Calculated properties

Formula & Space group & Case & Theory & Remark & Largest local magnetic moment (spin contribution) [Bohr magnetons] \\
\hline
Ag2Cr2SiS6 (010) & C2/m & 15.4 Å thick & HSE12 & not the ground state & 2.990 \\